Computed values

r²SCAN gives BaCaCu [#129] (using the BaCaZn cell parameters) a ρ<sub>0λ</sub> along c of 23.13 10⁻¹⁶ Ω m².
r²SCAN gives V<sub>2</sub>Cu<sub>2</sub>C [#166] (using the V<sub>2</sub>Pd<sub>2</sub>C cell parameters) a ρ<sub>0λ</sub> along c of 12.77 10⁻¹⁶ Ω m².
r²SCAN gives CaIn2Sn2 [P-3m1] a ρ<sub>0λ</sub> along c of 78.56 10⁻¹⁶ Ω m².
r²SCAN gives Ba<sub>3</sub>Ca [#123] (using the Ba<sub>3</sub>Sr cell parameters) a ρ<sub>0λ</sub> along c of 39.82 10⁻¹⁶ Ω m².
r²SCAN gives Ti<sub>3</sub>MoAl<sub>2</sub> [#123] (remark: doubtful) a ρ<sub>0λ</sub> along c of 34.65 10⁻¹⁶ Ω m².
r²SCAN predicts that SrRuCoAs2 [I-4m2] has a ρ<sub>0λ</sub> along c of 38.15 10⁻¹⁶ Ω m².
r²SCAN predicts that RuPt<sub>2</sub>AgAl<sub>2</sub> [#115] has a ρ<sub>0λ</sub> along c of 38.99 10⁻¹⁶ Ω m².
r²SCAN gives Y<sub>3</sub>GaN [#221] (uniaxial [001] strain of +1.6%, laterally clamped) a ρ<sub>0λ</sub> along c of 21.91 10⁻¹⁶ Ω m², an energy relative to the unstrained structure of 3.297 meV/atom and a σ (uniaxial, tension positive) of 2.997 GPa.